Crystal	Symmetry	Theory	Result
TaZnAl2	I-4m2	PET-OMat-S (machine-learned potential)	C44 92.53 GPa; Hill-averaged Poisson ratio 0.225; polycrystalline longitudinal elastic wave velocity vl 5.391 km s⁻¹; transverse elastic wave velocity in the polycrystal 3.210 km s⁻¹; Debye temperature (elastic) 421.3 K
ordered BeSn0.5Si0.5As2	I-4	PET-OMat-S (machine-learned potential)	C44 56.81 GPa; Hill-averaged Poisson ratio 0.218; polycrystalline longitudinal elastic wave velocity vl 5.294 km s⁻¹; transverse elastic wave velocity in the polycrystal 3.178 km s⁻¹; Debye temperature (elastic) 379.2 K
WRu2Ni	I4/mmm	SevenNet-0 (machine-learned potential)	C44 87.22 GPa; Hill-averaged Poisson ratio 0.412; polycrystalline longitudinal elastic wave velocity vl 5.152 km s⁻¹; transverse elastic wave velocity in the polycrystal 1.991 km s⁻¹; Debye temperature (elastic) 280.9 K
RuCo2Ga3	P4/mmm	PET-OMat-S (machine-learned potential)	C44 90.13 GPa; Hill-averaged Poisson ratio 0.312; polycrystalline longitudinal elastic wave velocity vl 5.432 km s⁻¹; transverse elastic wave velocity in the polycrystal 2.838 km s⁻¹; Debye temperature (elastic) 405.5 K
MgScHf	P3m1	PET-MAD-S 1.6 (machine-learned potential)	C44 20.63 GPa; Hill-averaged Poisson ratio 0.312; polycrystalline longitudinal elastic wave velocity vl 3.855 km s⁻¹; transverse elastic wave velocity in the polycrystal 2.016 km s⁻¹; Debye temperature (elastic) 234.8 K
ordered SnHg2Se2.5Te0.5	P3m1	PET-OMAD-S (machine-learned potential)	C44 10.36 GPa; Hill-averaged Poisson ratio 0.420
LaZrCu2Ga2	P-6m2	PET-MAD-S 1.6 (machine-learned potential)	C44 32.20 GPa; Hill-averaged Poisson ratio 0.294; polycrystalline longitudinal elastic wave velocity vl 4.414 km s⁻¹; transverse elastic wave velocity in the polycrystal 2.384 km s⁻¹; Debye temperature (elastic) 294.8 K
W2MoPt	P4/mmm	PET-OMAD-S (machine-learned potential)	C44 177.7 GPa; Hill-averaged Poisson ratio 0.337; polycrystalline longitudinal elastic wave velocity vl 5.019 km s⁻¹; transverse elastic wave velocity in the polycrystal 2.490 km s⁻¹; Debye temperature (elastic) 335.4 K
ordered Mg0.5Zn0.5La2	P4/mmm	PET-MAD-S 1.6 (machine-learned potential)	C44 22.67 GPa; Hill-averaged Poisson ratio 0.276; polycrystalline longitudinal elastic wave velocity vl 2.962 km s⁻¹; transverse elastic wave velocity in the polycrystal 1.648 km s⁻¹; Debye temperature (elastic) 173.6 K
ScHfP2	I41/amd	PET-OMAD-S (machine-learned potential)	C44 42.42 GPa; Hill-averaged Poisson ratio 0.266; polycrystalline longitudinal elastic wave velocity vl 5.767 km s⁻¹; transverse elastic wave velocity in the polycrystal 3.256 km s⁻¹; Debye temperature (elastic) 414.5 K
Ga2B2As3Sb	R3m	MACE-MPA-0 (machine-learned potential)	C44 31.79 GPa; Hill-averaged Poisson ratio 0.291; empirically estimated Vickers hardness 5.584 GPa; polycrystalline longitudinal elastic wave velocity vl 4.862 km s⁻¹; transverse elastic wave velocity in the polycrystal 2.641 km s⁻¹; Debye temperature (elastic) 323.9 K
ordered Mg0.2Hg0.8S0.8Se0.2	R3m	DFT-PBEsol	C44 13.14 GPa; Hill-averaged Poisson ratio 0.376; polycrystalline longitudinal elastic wave velocity vl 3.399 km s⁻¹; transverse elastic wave velocity in the polycrystal 1.515 km s⁻¹; Debye temperature (elastic) 172.9 K
CdPbBr6	R-3	SevenNet-l3i5 (machine-learned potential)	C44 8.66 GPa; Hill-averaged Poisson ratio 0.312; polycrystalline longitudinal elastic wave velocity vl 1.944 km s⁻¹; transverse elastic wave velocity in the polycrystal 1.017 km s⁻¹; Debye temperature (elastic) 106.4 K
InGa2Al2Sb5	I-4m2	PET-MAD-S 1.6 (machine-learned potential)	C44 33.37 GPa; Hill-averaged Poisson ratio 0.275; empirically estimated Vickers hardness 3.833 GPa; polycrystalline longitudinal elastic wave velocity vl 4.036 km s⁻¹; transverse elastic wave velocity in the polycrystal 2.249 km s⁻¹; Debye temperature (elastic) 239.0 K
MgIn2Se4	P-42m	PET-OMAD-S (machine-learned potential)	C44 20.75 GPa; Hill-averaged Poisson ratio 0.287; polycrystalline longitudinal elastic wave velocity vl 3.305 km s⁻¹; transverse elastic wave velocity in the polycrystal 1.807 km s⁻¹; Debye temperature (elastic) 198.0 K
V4IrAu	P4/mmm	PET-OMat-S (machine-learned potential)	C44 65.97 GPa; Hill-averaged Poisson ratio 0.416
MgAu2Al	Fm-3m	DFT-PBEsol	C44 52.08 GPa; Hill-averaged Poisson ratio 0.383; polycrystalline longitudinal elastic wave velocity vl 3.728 km s⁻¹; transverse elastic wave velocity in the polycrystal 1.623 km s⁻¹; Debye temperature (elastic) 214.6 K
TiNiCuAl	F-43m	vdW-DF-C09	C44 119.5 GPa; Hill-averaged Poisson ratio 0.322; polycrystalline longitudinal elastic wave velocity vl 6.490 km s⁻¹; transverse elastic wave velocity in the polycrystal 3.328 km s⁻¹; Debye temperature (elastic) 473.9 K
ZrNbP	I4/mmm	PET-OMat-S (machine-learned potential)	C44 86.92 GPa; Hill-averaged Poisson ratio 0.353
KBrF2	R-3m	DFT-PBEsol	C44 -1.32 GPa
ZnIn2Se4	P-42m	PET-OMat-S (machine-learned potential)	C44 26.20 GPa; Hill-averaged Poisson ratio 0.273; polycrystalline longitudinal elastic wave velocity vl 3.377 km s⁻¹; transverse elastic wave velocity in the polycrystal 1.888 km s⁻¹; Debye temperature (elastic) 205.2 K
HfTa2V3C6	P4mm	PET-MAD-S 1.6 (machine-learned potential)	C44 103.1 GPa; Hill-averaged Poisson ratio 0.248; polycrystalline longitudinal elastic wave velocity vl 6.601 km s⁻¹; transverse elastic wave velocity in the polycrystal 3.821 km s⁻¹; Debye temperature (elastic) 578.1 K
Cd2SPo	I-42d	DFT (LDA)	C44 20.51 GPa; Hill-averaged Poisson ratio 0.393; polycrystalline longitudinal elastic wave velocity vl 3.371 km s⁻¹; transverse elastic wave velocity in the polycrystal 1.413 km s⁻¹; Debye temperature (elastic) 155.0 K
RhZn2In	I-4m2	MACE-MPA-0 (machine-learned potential)	C44 52.96 GPa; Hill-averaged Poisson ratio 0.326
AgAl7	P4/mmm	PET-OMAD-S (machine-learned potential)	C44 34.74 GPa; Hill-averaged Poisson ratio 0.330; polycrystalline longitudinal elastic wave velocity vl 5.783 km s⁻¹; transverse elastic wave velocity in the polycrystal 2.914 km s⁻¹; Debye temperature (elastic) 383.9 K
Nb4Ru3Mo2	P-3m1	MACE-MPA-0 (machine-learned potential)	C44 102.7 GPa; Hill-averaged Poisson ratio 0.350; polycrystalline longitudinal elastic wave velocity vl 6.096 km s⁻¹; transverse elastic wave velocity in the polycrystal 2.925 km s⁻¹; Debye temperature (elastic) 387.3 K
BTeF	R3m	PET-MAD-S 1.6+D3(BJ) (machine-learned potential)	C44 8.48 GPa; Hill-averaged Poisson ratio 0.216
half-Heusler HfPtGe	F-43m	optB88-vdW	C44 76.94 GPa; Hill-averaged Poisson ratio 0.317; polycrystalline longitudinal elastic wave velocity vl 4.295 km s⁻¹; transverse elastic wave velocity in the polycrystal 2.222 km s⁻¹; Debye temperature (elastic) 274.2 K
In5N3P2	R-3m	PET-OMat-S (machine-learned potential)	C44 57.05 GPa; Hill-averaged Poisson ratio 0.325; polycrystalline longitudinal elastic wave velocity vl 4.858 km s⁻¹; transverse elastic wave velocity in the polycrystal 2.473 km s⁻¹; Debye temperature (elastic) 326.6 K
AgIr2Cu	P4/mmm	hybrid DFT (HSE06)	C44 64.98 GPa
Ru2Al2Ge	P-3m1	MACE-MPA-0 (machine-learned potential)	C44 75.35 GPa; Hill-averaged Poisson ratio 0.307; polycrystalline longitudinal elastic wave velocity vl 5.928 km s⁻¹; transverse elastic wave velocity in the polycrystal 3.129 km s⁻¹; Debye temperature (elastic) 414.8 K
CsCl-type LuHg	Pm-3m	DFT-PBEsol	C44 46.61 GPa; Hill-averaged Poisson ratio 0.323; polycrystalline longitudinal elastic wave velocity vl 3.055 km s⁻¹; transverse elastic wave velocity in the polycrystal 1.564 km s⁻¹; Debye temperature (elastic) 182.9 K